{"formula": "3C-carborundum", "sg": "F4̄3m, No. 216", "xc": "PBEsol+D3(BJ)", "polycrystalline shear modulus in the Voigt-Reuss-Hill approximation [GPa]": 188.6, "polycrystalline Young's modulus (Hill) [GPa]": 442.3, "relative energy E_rel (reference: P63mc structure) [meV per atom]": 0.49, "Poisson's ratio νH in the Hill approximation": 0.172, "Vickers hardness (empirical model) [GPa]": 28.48, "measured": "shear modulus 168 GPa (β, single crystal, unrelaxed, resolved on {111}<110> slip system, from measured elastic constants), Young's modulus 450 GPa (polycrystal, CVD, average of commercial grades), Poisson's ratio 0.19 (β), microindentation hardness 25.5 GPa (β)"}
{"formula": "Fe₂PtNi₉", "sg": "P4/mmm, No. 123", "xc": "PBEsol", "volume per atom [Å3/atom]": 11.0}
{"formula": "cadmium monosulfide (CdS)", "sg": "P6₃mc, No. 186", "xc": "HSE06@PBE", "calculated minimum direct band gap [eV]": 2.081, "measured": "CdS (cubic, F-43m): band gap 2.5 eV (direct)"}
{"formula": "RuCo₂NiSi₈", "sg": "R3m, No. 160", "case": "uniaxial strain ∥ [112̄0]: -3%", "xc": "r2SCAN", "DOS near EF (about ±0.4 eV) [states/eV per atom]": 0.284, "E_strain [meV per atom]": 5.765, "σ (uniaxial, tension positive) [GPa]": -4.517}
{"formula": "KCaCO₃F", "sg": "P6̄m2, No. 187", "case": "+2% (0001) biaxial strain, out-of-plane dimension fixed", "xc": "PBE", "remark": "doubtful", "direction-averaged hole mass mh (harmonic mean) [m₀]": 1.723}
{"formula": "ordered ZnS₀.₅Se₀.₅", "sg": "P3m1, No. 156", "case": "uniaxial strain ∥ [112̄0]: +1.5%, transverse dimensions constant", "xc": "HSE06@PBE", "calculated bandgap [eV]": 2.31}
{"formula": "aluminium monoxycarbide (Al₂CO)", "sg": "P6̄m2, No. 187", "case": "P = 3 GPa", "xc": "LDA", "volume per atom [Å3/atom]": 10.0}
{"formula": "SnWO5", "sg": "I4mm", "xc": "PW91", "remark": "doubtful", "direction-averaged hole mass mh (harmonic mean) [m₀]": 1.613}
{"formula": "YIn2N3", "sg": "Immm", "case": "+1.6% biaxial strain in the (001) plane", "xc": "PBE", "longest N bond length in the first coordination shell [Å]": 2.463, "(001) out-of-plane strain [%]": -0.830}
{"formula": "TaGe", "sg": "F4̄3m, No. 216", "xc": "rev-vdW-DF2", "DOS near EF (about ±0.2 eV) [states/eV per atom]": 0.806, "average band velocity magnitude at EF [10⁵ m/s]": 3.891}
{"formula": "La3NiMnO8", "sg": "Cmcm", "xc": "r2SCAN", "magnetization M [μB per atom]": 0.00}
{"formula": "ReMoO6", "sg": "P6/mmm", "xc": "PET-MAD-S 1.6 (machine-learned potential)", "volume per atom [Å3/atom]": 14.6}